According to DFT-r2SCAN, Cl at the Σ5 (310)/[001] symmetric tilt GB in body-centred cubic Mo (substituting for Mo 0.8 Å from the boundary plane, one solute atom per 0.78 nm²) (remark: this method missed its lab check) has an energy of the segregated solute minus that of the solute on a substitutional site in bulk Mo of -1.80 eV.